DFT results

Mo2S3Te (Cm)
functional: r2SCAN+D3(BJ)
mean interlayer distance: 6.533 angstrom

gallium scandium aluminum phosphide Ga4Sc3AlP8 (Fmm2, orthorhombic)
functional: DFT-PBEsol
effective mass of electrons: 0.73 m_0

hafnium zirconium oxide HfZrO4 (C2/m, monoclinic), V_O^{0} (next to 3 Zr), 36-atom cell, μi = μi(pure element)
functional: MACE-MPA-0 (machine-learned potential)
defect formation energy: 5.68 eV

Sn2S2SeTe (P3m1, trigonal), Bi_Te, biaxially strained by -0.75% in the ordered crystal's own (0001) plane, 1 out of 4
functional: PBE+D3
substitution energy: -0.30 eV

wurtzite InN(11-20) slab, slab thickness = 3.5 Å
functional: DFT-PBEsol
IP: 5.50 eV

intermetallic CoCu (P4/mmm, tetragonal)
functional: DFT-PBE
density of states within about 0.4 eV of the Fermi energy: 1.008 states/eV per atom
DOS spin polarization near EF: -67.02 %
largest local spin magnetic moment μ_spin: 1.673 μ_B

NbW3S4Se4 (P3m1, trigonal), V_Se^{0} (site 1 of 4), 36-atom cell, μi = μi(pure element)
functional: PBE+D3(BJ)
defect formation energy: 2.37 eV

tin silicide Sn3Si (P3m1, trigonal), (11-20) slab, slab thickness 8.8 Å, H-passivated
functional: PBE+D3(BJ)
computed band gap: 1.17 eV

wurtzite AlSb(11-20) slab, slab thickness = 8.7 Å
functional: PBE+D3
electron affinity: 3.71 eV
lab value: AlSb (zincblende, F-43m): electron affinity 3.6 eV (300 K)

InGa3Al2N6 (Cm)
functional: DFT-PBE
unit cell dimension a: 16.89 angstrom
length of lattice vector b: 3.236 angstrom
c lattice constant: 5.282 angstrom
D_calc: 5.314 g/cm³
mean nearest-neighbour distance: 1.940 angstrom
β (conventional cell): 90.05 deg

alpha-As2Te3(100) slab, slab thickness = 13.9 Å
functional: DFT-PBE
electron affinity: 4.29 eV

WGeSi (I4mm)
functional: DFT-PBE
unit cell dimension a: 3.287 angstrom
c lattice constant: 8.080 angstrom
D_calc: 10.82 g/cm³
mean nearest-neighbour distance: 2.646 angstrom
mean separation ⟨d⟩ between germanium and its 10 closest neighbors: 2.695 angstrom